DFT results

W2La2O9 (P-1), Gd_{La} center (site 1 of 2), 1 of 4 replaced / HSE06 hybrid DFT / calculated widest gap near the Fermi level 4.398 eV / calculated gap between filled and empty levels 4.398 eV / net spin moment of the cell 7 μB / largest spin moment on one atom 6.849 μB
NaIn3 (Pm-3m), neutral In vacancy, 32-atom cell, In-rich / DFT-LDA (remark: doubtful: it includes the strain energy of another functional's geometry) / formation energy 0.70 eV
Ca2MgAg3Al4 (C222), Zn substituting for Al (site 1 of 3), 1 in 12 / DFT (PBEsol) / lattice constant a 5.833 Å / lattice constant b 5.854 Å / lattice constant c 12.08 Å / mean distance from the doped site to its 8 nearest neighbours 2.786 Å / change in volume per atom -0.343 %
RuV3Zr2(10-10) surface (P63/mmc), 13.6 Å thick film / r2SCAN meta-GGA / surface energy 2.38 J/m2